According to LAK, CdGeAs4P2 in P-6m2 (pressurized to 3 GPa) has a D(E) averaged from about 0.2 eV below to about 0.2 eV above EF of 0.292 states/eV per atom.

According to DFT (r2SCAN), ScGe2BiSe5 in P3m1 (remark: doubtful: the average over energy may be far from the value at the Fermi level itself, and can even change the other way) has a D(E) averaged from about 0.2 eV below to about 0.2 eV above EF of 0.194 states/eV per atom.